optB88-vdW//r2SCAN+rVV10 gives the reaction [C2H3O2]* + Hf(NMe2)4 → NMe2* + [C2H3O2]Hf(NMe2)3* (Hf(NMe2)4 = tetrakis(dimethylamido)hafnium) at a full inhibitor layer of acetic acid (bound by AcOH → C2H3O2* + ½ H2; 7.6 per nm²), less one molecule per cell, on clean (0001) facet of Ru (1.57 nm² supercell) (remark: not checked against measurements; a product has no bond to the surface, and might desorb) a ΔE_r for forming the adsorbed products from the non-interacting reactants of -0.84 eV. optB88-vdW//rev-vdW-DF2 gives the reaction Mo(CH2CHCH2)Cp(CO)* → Mo(CH2CHCH2)(CO)* + (Cp)* on Mo(110) (remark: this method puts whole depositions too far uphill) a reaction energy for separately adsorbed reactants and products of -0.36 eV.